Q: What does r²SCAN give for Ba2LaF8 (Immm)?
A: The calculated whole band gap of the insulating spin is 7.11 eV.